DFT results

According to r2SCAN+D3(BJ)-ATM, Mg2Cd2ZnTe5 (R3m, rhombohedral) has an atomic volume of 33 Å3/atom. At the HSE06+D3(BJ) level, CuSnS3 (R-3, rhombohedral) shows a formation energy from the elements of -0.3 eV atom⁻¹. According to PET-OMat-S (machine-learned potential), Cd3Zn2Te5 (I-4m2, tetragonal) has a formation energy from the elements of -0.5 eV atom⁻¹. According to MS0, Ti3Si3Mo2Ru4 (I4/mmm, tetragonal) has a density of states within about 0.4 eV of the Fermi energy of 0.512 states/eV per atom and an alloy formation enthalpy from the P4/mmm parent compounds Ti3MoRu2 and Si3MoRu2 of -150.8 meV atom⁻¹.